Simulation summary

SevenNet-0 (machine-learned potential) gives Mg-site Sn in orthorhombic Mg3La4 (Cmmm) (1 in 12) (remark: doubtful: it relaxed to a cell whose proportions differ from the given one's by over 8%) a substitution energy of -1.35 eV.

HSE gives the (001) surface of monoclinic Ta3Mo (P21/m) (11.0 Å film) a work function of 3.95 eV.

r²SCAN predicts that a 2D sheet of WMoVSe6 has an electron affinity of 5.20 eV.

vdW-DF3-opt2 predicts that Zr substituting for Hf in HfCuSn (P4/nmm) (1 in 8) has a density of states within about 0.4 eV of the Fermi level of 0.427 states/eV per atom.

r²SCAN gives As-site Ge (site 1 of 2) in tetragonal Ba8AgAs5 (I-4) (20% Ge) (remark: doubtful: differences from other cells or methods may come from unequal k-meshes, smearings or other settings) a largest spin moment on one atom of 0.520 μB.

HISS predicts that a neutral vacant Al site (site 2 of 2) in triclinic ZnAl2Se3Te (P1) (35-atom cell) (remark: doubtful) has a computed widest gap near the Fermi level of 1.112 eV.

optB88-vdW predicts that the (110) surface of tetragonal Ir4Rh (I4/m) (8.5 Å film) (remark: doubtful: it includes the strain energy of another functional's geometry) has a surface energy of 3.38 J/m2.

GGA-PBEsol predicts that MnAu2Ag (I-4m2) has a density of states within about 0.4 eV of the Fermi level of 0.405 states/eV per atom, a spin polarisation near the Fermi level of -30.55 % and a largest spin moment on one atom of 4.067 μB.

DFT-LDA gives trigonal Ti2MnTe6 (P-3m1) a density of states within about 0.4 eV of the Fermi level of 0.609 states/eV per atom, a spin polarisation near the Fermi level of 7.85 % and a largest spin moment on one atom of 3.569 μB.

GGA-PBEsol gives the (010) surface of monoclinic KGeF2Cl (P21/m) (11.7 Å film) a surface energy of 0.14 J/m2.

HSE predicts that a neutral Cu interstitial in CaSe2O5 (C2/c) (32-atom cell) has a computed widest gap near the Fermi level of 2.296 eV, a computed gap between filled and empty levels of 2.296 eV and a net spin moment of the cell of 1 μB.

GGA-PBEsol gives PdAu3Al4 (Cc) a density of states within about 0.4 eV of the Fermi level of 0.202 states/eV per atom.

r²SCAN+rVV10 gives monoclinic MnPdO4 (C2/m) (remark: not the ground state) a lattice constant a of 10.03 Å, a lattice constant b of 2.933 Å and a lattice constant c of 5.121 Å.

r²SCAN+SOC predicts that rhombohedral Fr2HCl (R-3m) (remark: doubtful: it includes the strain energy of another functional's geometry) has a formation energy of -1.18 eV/atom.

r²SCAN gives Ni-site Fe (site 1 of 2) in G-phase Ti6Ni7Al16 (1 in 7) a lattice constant a of 11.72 Å, a mean distance from the doped site to its 8 nearest neighbours of 2.390 Å and a change in volume per atom of -0.321 %.

HSE predicts that La-site Y in rhombohedral LiLa2FeO6 (R-3) (1 in 8) (remark: not the ground state) has a lattice constant a of 5.445 Å, a lattice constant c of 13.00 Å, a mean distance from the doped site to its 9 nearest neighbours of 2.560 Å and a change in volume per atom of -0.493 %.

HSE gives monoclinic MgZn3STe3 (Pm) a formation energy of -0.76 eV/atom.

HSE gives Ge substituting for Si (site 1 of 5) in VCo2NiSi5 (P3m1) (1 in 20) a substitution energy of 0.63 eV.

SCAN+rVV10 predicts that the (110) surface of cubic W3Cr (Fm-3m) (8.7 Å film) has a work function of 4.96 eV.

r²SCAN gives alpha-gallium nitride an onset of strong absorption (10 per μm) of 3.877 eV, a reflectance at 589 nm of 17.40 %, a refractive index at 589 nm of 2.431, an extinction coefficient at 589 nm of 0.001 and a refractive index at 193 nm of 2.759. When GaN (P63mc) is measured, the refractive index is 2.3 (wurtzite, 300 K).

DFT-LDA predicts that a 2D sheet of CuC4N2H4Cl2 (remark: doubtful: the run may have ended in a false, metastable or unconverged electronic or spin state) has a work function of 5.16 eV.

SevenNet-0 (machine-learned potential) predicts that tetragonal CaAgCu4 (I-4m2) has a longitudinal speed of sound in a polycrystal of 4.375 km/s, a transverse speed of sound in a polycrystal of 2.090 km/s and an elastic Debye temperature of 281.3 K.

MACE-MPA-0 (machine-learned potential) gives a neutral vacant Cl site (1-fold site) in monoclinic MnCl4 (manganese tetrachloride) (P2/c) (30-atom cell, Cl-rich) (remark: doubtful: it includes the strain energy of another functional's geometry) a formation energy of 0.33 eV.

WC predicts that Rh substituting for Be in wurtzite BeO (P63mc) (1 in 18) has a net spin moment of the cell of 3 μB and a largest spin moment on one atom of 1.580 μB.

GGA-PBEsol predicts that rhombohedral Ba2AuN (R-3m) has a shear modulus (Hill average) of 18.26 GPa, a Young's modulus (Hill average) of 47.91 GPa, an elastic constant C11 of 60.58 GPa, an elastic constant C12 of 30.60 GPa and an elastic constant C13 of 30.32 GPa.

PET-MAD-S 1.6 (machine-learned potential) gives Li substituting for Cu in MgCuO2 (Cmme) (1 in 8) a substitution energy of -2.61 eV.

SCAN+rVV10 predicts that a neutral O vacancy (next to 5 Mg and 1 V) in CaMg6VO8 (P4/mmm) (32-atom cell) has a net spin moment of the cell of 6 μB and a largest spin moment on one atom of 2.580 μB.

r²SCAN+D3(BJ)-ATM predicts that a neutral F interstitial defect in monoclinic K4H2ClBr (P2/m) (32-atom cell) has a net spin moment of the cell of 1 μB.

HSE predicts that orthorhombic TaV2Ni6Zn3 (Cmmm) has a bulk modulus of 184 GPa.

GGA-PBEsol gives the (11-20) surface of IrCu3 (R-3m) (7.8 Å film) a surface energy of 2.28 J/m2.

r²SCAN predicts that In-site Ru (site 1 of 5) in triclinic In5AlP4Sb2 (P1) (1 in 20) has a lattice constant a of 4.251 Å, a lattice constant b of 7.365 Å, a lattice constant c of 11.33 Å, a mean distance from the doped site to its 4 nearest neighbours of 2.394 Å and a change in volume per atom of -1.399 %.

r²SCAN+D3(BJ) gives Li2SnF6 (P321) a volume of 11.1 Å³/atom.